- TiN(111) bearing a full monolayer of O on the next N sites, one third of them capped with H, vs. amorphous HfO2 at 6.7 OH/nm², initial uptake of tetrakis(dimethylamido)hafnium after the inhibitor butylphosphonic acid (100 Pa; a layer with a one-molecule gap in each cell wherever it stays), precursor partial pressure 10 Pa: transition-state theory on optB88-vdW//r2SCAN+rVV10 (no better than guessing on published processes) (remark: r2SCAN+rVV10 missed its lab check on sticking probabilities; first steps on ideal surfaces, not a film's selectivity; one patch of a glass that a learned potential made; this approach missed its lab check on selectivity; uptake on HfO2 may be too high; uptake on oxidised TiN is rough) log10 of the uptake rate on oxidised TiN over that on HfO2 (150 °C) 0.0, log10 of the uptake rate on oxidised TiN over that on HfO2 (250 °C) 0.3